DFT results

| formula | symmetry | case | method | net spin moment of the cell [μB] | largest spin moment on one atom [μB] |
|---|---|---|---|---|---|
| Na2KPO3S | Cm, no. 8 | neutral vacant K site, 32-atom simulation cell | r²SCAN+rVV10 | 1 | 0.141 |